## Rb₂USnS₄ (P2/m)
r2SCAN+rVV10 results
largest spin moment within a sphere: 1.92 μB